{"formula": "MoPt5", "sg": "Cm", "case": "+3% biaxial strain in the (001) plane", "xc": "GGA-PBE", "calculated energy band gap [eV]": 0.00}
{"formula": "O2PbSeTi", "sg": "P4mm", "xc": "AM05", "enthalpy of formation [eV atom⁻¹]": -1.84}
{"formula": "In2N3Y", "sg": "P-3m1", "xc": "GGA-PBE", "D_calc [g/cm³]": 7.332, "average nearest-neighbour interatomic distance [Å]": 2.387, "lattice constant a [Å]": 3.408, "lattice parameter c [Å]": 8.117, "average nearest-neighbor distance at the 6-coordinate In site [Å]": 2.386}
{"formula": "Ba3O9Sn2Zr", "sg": "P4/mmm", "xc": "r2SCAN meta-GGA", "mh* (harmonic average over directions) [m_0]": 1.822, "Hill shear modulus [GPa]": 101.5, "E_Hill [GPa]": 251.3, "Poisson's ratio νH in the Hill approximation": 0.238, "longitudinal wave velocity of the polycrystalline aggregate [km/s]": 6.580}
{"formula": "In3GaO6", "sg": "R3", "xc": "SCAN", "calculated energy band gap [eV]": 1.97}
{"formula": "GeHf2O6", "sg": "Immm", "xc": "GGA-PBE", "cell volume per atom [Å³ per atom]": 10.5}
{"formula": "MnB4", "sg": "Pnnm", "case": "spins ferromagnetic", "xc": "MS2", "DOS near EF (about ±0.4 eV) [states/eV per atom]": 0.126, "spin polarisation near the Fermi level [%]": -18.08, "max. atomic spin moment ms [μB]": 0.623}
{"formula": "HfN6Nb5", "sg": "P-6m2", "case": "+2.4% uniaxial strain along [11-20], other dimensions held", "xc": "GGA-PBEsol", "DOS near EF (about ±0.4 eV) [states/eV per atom]": 0.258, "elastic strain energy [meV per atom]": 10.46, "stress along the uniaxial loading direction (positive for tension) [GPa]": 13.61}